Simulation summary

EAM (force field) run on tetragonal Fe5Co6Pt2Ni intermetallic [P4mm] finished: mean atomic volume = 11.5 Å3/atom